First-principles data

Hf3Zr2S2Se8 [Cm], sheet, 2 layers by r2SCAN+rVV10 → cleaving energy 0.32 J/m^2
Fe2Al [I41/amd], (110) surface, 7.6 Å film by r2SCAN+rVV10 (remark: doubtful: it includes the strain energy of another functional's geometry) → E_surf 2.51 J/m^2
gadolinium platinum silicide GdPtSi, (110) film, ca. 7 Å thick, outermost platinum exchanged for palladium by HSEsol → density of states within about 0.2 eV of the Fermi energy 0.407 states/eV per atom, spin polarization P close to the Fermi level 21.84 %, largest atomic spin magnetic moment 7.146 Bohr magnetons
In3GaP3As [Amm2], Zn substituting for Ga, 1 in 4 by LDA → theoretical largest spacing between adjacent energy levels near the Fermi level 0.260 eV, theoretical E_LUMO − E_HOMO 0.000 eV
Ag4In5 intermetallic [C2/m], Zn replacing In (10-fold site), 1/15 substitution by HSE06 (remark: doubtful: it includes the strain energy of another functional's geometry) → substitution energy E_sub 0.07 eV
magnesium zinc nitride MgZn2N2 [P-3m1], (11-20) surface, film thickness 5.0 Å by r2SCAN → VBM depth below vacuum 4.91 eV
Sr2SnO4 [P42/ncm], Si substituting for O (site 1 of 3), 1 in 16 by r2SCAN (remark: doubtful: the moment doesn't fit the electron count, so bands are partly filled on this k-mesh) → net spin magnetisation per cell 1.375 Bohr magnetons, largest atomic spin magnetic moment 0.115 Bohr magnetons
Ru3Co7Cu4 intermetallic [P3m1], Pd replacing Cu (next to 3 Co, 6 Cu and 3 Ru), Pd doping level: 8.33% by r2SCAN → density of states within about 0.4 eV of the Fermi energy 0.791 states/eV per atom, spin polarization P close to the Fermi level -32.26 %, net spin magnetisation per cell 39.69 Bohr magnetons, largest atomic spin magnetic moment 1.962 Bohr magnetons
PbSnSSe [Pm] by r2SCAN+rVV10 → average electron effective mass 0.21 m₀
rubidium sodium platinum arsenide RbNaPtAs2 [Cmcm], Si replacing As, 1/16 substitution by optB88-vdW → theoretical E_LUMO − E_HOMO 0.000 eV
TlSe-type InTe, Si replacing In (4-fold site), Si doping level: 25% by r2SCAN → lattice constant a 8.412 Å, unit-cell parameter c 7.228 Å, mean dopant–neighbour distance over the 4 closest atoms 2.571 Å, lattice volume change on a per-atom basis -4.123 %
Zr2O [P-3m1], C substituting for O, 1 in 9 by r2SCAN+D3(BJ)-ATM → density of states within about 0.4 eV of the Fermi energy 0.415 states/eV per atom